{"compound": "Al2InN3(110)", "space_group": "Cmc21, #36", "system": "slab thickness = 9.8 Å", "method": "SevenNet-l3i5 (machine-learned potential)", "surface energy [J/m2]": 1.7}
{"compound": "ordered Mg0.5Cd0.5Se(100)", "space_group": "Pmn21, #31", "system": "slab thickness = 8.5 Å", "method": "PET-OMat-S (machine-learned potential)", "surface energy [J/m2]": 0.3}
{"compound": "Ni2FeMn(100)", "space_group": "I-4m2, #119", "system": "slab thickness = 7.1 Å", "method": "DFT (PBE)", "surface energy [J/m2]": 2.1}
{"compound": "wurtzite CdS", "space_group": "P63mc", "system": "(10-10) surface, 14.5 Å film", "method": "DFT (PBE)", "surface energy [J/m2]": 0.3}
{"compound": "ordered Hf0.5Ti0.5Si(100)", "space_group": "Pmn21, #31", "system": "slab thickness = 7.4 Å", "method": "vdW-DF-cx", "remark": "doubtful: it includes the strain energy of another functional's geometry", "surface energy [J/m2]": 2.3}
{"compound": "Zn2CdMgO4(010)", "space_group": "Cm, #8", "system": "slab thickness = 6.7 Å", "method": "MACE-MPA-0 (machine-learned potential)", "surface energy [J/m2]": 0.8}
{"compound": "TaTiC2(11-20)", "space_group": "R-3m, #166", "system": "slab thickness = 7.7 Å", "method": "PET-OMat-S (machine-learned potential)", "surface energy [J/m2]": 3.3}
{"compound": "MoW2(10-10)", "space_group": "P-3m1, #164", "system": "slab thickness = 11.6 Å", "method": "DFT (LDA)", "remark": "doubtful: it includes the strain energy of another functional's geometry", "surface energy [J/m2]": 4.0}